formula & symmetry & method & main EELS peak energy (TDDFT) [eV] \\
\hline
tetragonal CaHfRh4Si4 & No. 123 & time-dependent LDA & 20.5 \\
triclinic NaEuCl4 & No. 2 & time-dependent LDA & 19.4 \\
IrBeAl & P4/nmm & time-dependent LDA & 21.9 \\
rhombohedral Mo2Ir2C & No. 166 & time-dependent r2SCAN & 28.9 \\
η-Hf3N2 & No. 166 & time-dependent LDA & 20.8 \\
scheelite-type BaWO4 & No. 88 & time-dependent r2SCAN & 26.6 \\
trigonal IrPt2B3 & No. 164 & time-dependent LDA & 29.9 \\
NbRu3C & Pm-3m & time-dependent r2SCAN & 26.2 \\
tetragonal Li2AlBS4 & No. 82 & time-dependent LDA & 19.1 \\
monoclinic CoU2S5 & No. 15 & time-dependent r2SCAN & 20.8 \\
cubic Rb2SeCl6 & No. 225 & time-dependent LDA & 22.8 \\
InS & Pnnm & time-dependent LDA & 14.7 \\